{"formula": "ordered Mg₀.₅Cd₀.₂₅Zn₀.₂₅O", "sg": "Cm", "case": "neutral Hᵢ, 32-atom supercell, referenced to the pure elements", "xc": "GGA-PBEsol", "formation energy [eV]": 0.71}
{"formula": "CsCl-type LaTl", "case": "neutral Va_La, La-rich limit, 32-atom supercell", "xc": "GGA-PBEsol", "formation energy [eV]": 1.67}
{"formula": "SnSi9", "sg": "I-4", "case": "neutral Si vacancy (site 2 of 3), 30-atom cell, Sn-rich", "xc": "MACE-MPA-0 (machine-learned potential)", "formation energy [eV]": 2.16}
{"formula": "Mo₃NbS₇Se", "sg": "Cm", "case": "neutral Va_S (site 2 of 7), 24-atom supercell, referenced to the pure elements", "xc": "r2SCAN+D3(BJ)", "formation energy [eV]": 3.48}
{"formula": "ordered NaNbSe₁.₅S₀.₅", "sg": "P3m1", "case": "neutral Va_Na (next to 3 S and 3 Se), 32-atom supercell, referenced to the pure elements", "xc": "MACE-MPA-0 (machine-learned potential)", "formation energy [eV]": 1.08}
{"formula": "In3Ga2Al3As8", "sg": "P222", "case": "neutral In vacancy (site 2 of 3), 32-atom cell, from the pure elements", "xc": "r²SCAN", "formation energy [eV]": 3.95}
{"formula": "TaPt2S2Se4", "sg": "P3m1", "case": "neutral S-on-Se antisite (site 2 of 4), 36-atom cell, from the pure elements", "xc": "LDA", "remark": "doubtful: it includes the strain energy of another functional's geometry", "formation energy [eV]": -0.43}
{"formula": "ordered In₀.₄Ga₀.₆P₀.₈As₀.₂", "sg": "Cm", "case": "neutral Va_In (next to 4 P), 30-atom supercell, referenced to the pure elements", "xc": "PET-OMAD-S (machine-learned potential)", "formation energy [eV]": 3.80}